{"formula": "antipolar HfO₂ (orthorhombic, Pbca, No. 61) with site occupancies of 6.25% Nb (cation) and 3.12% N (anion)", "case": "zero external stress, random alloy modelled by one Hf₃₀Nb₂O₆₂N₂ SQS", "xc": "r2SCAN+rVV10", "effective coordination number of Nb": 6.2, "mean bond distance of Nb to its bonded neighbours [Å]": 2.058, "effective coordination number of Hf": 6.9, "mean bond distance of Hf to its bonded neighbours [Å]": 2.135, "effective coordination number of N": 2.9, "mean bond distance of N to its bonded neighbours [Å]": 2.018}